Computed values

r²SCAN+rVV10 gives the (001) surface of Ba3Ga2Sb4 (C2/m) (ending in Ba over Sb) a surface energy of 0.52 J/m2.
r2SCAN gives a MoNb5Sn2(001) slab (P-4m2, tetragonal) (outermost layer half a plane of Mo, subsurface Nb2Sn) a surface energy of 2.17 J/m2.
r²SCAN+rVV10 gives an As2STe2(10-14) slab (R-3m, rhombohedral) (outermost layer As, subsurface Te) a surface energy of 0.28 J/m2.
r²SCAN+rVV10 predicts that the (001) surface of As2Se3 (C2/m) (ending in As over Se) has a surface energy of 0.27 J/m2.
r2SCAN predicts that an Al5MoRu6(011) slab (Immm, orthorhombic) (outermost layer half a plane of Al, subsurface Ru, Al, Ru, Al, Ru and Mo) has a surface energy of 2.84 J/m2.
r2SCAN gives an AlF5Mg(110) slab (Immm, orthorhombic) (outermost layer half a plane of F, subsurface F and MgAlF2) a surface energy of 0.54 J/m2.
r2SCAN predicts that a NdNi2Si2(103) slab (I4/mmm, tetragonal) (outermost layer Ni, subsurface Si) has a surface energy of 1.44 J/m2.
r²SCAN+rVV10 gives the (0001) surface of BaPdAs (P-6m2) (ending in half a plane of Ba over PdAs) a surface energy of 1.12 J/m2.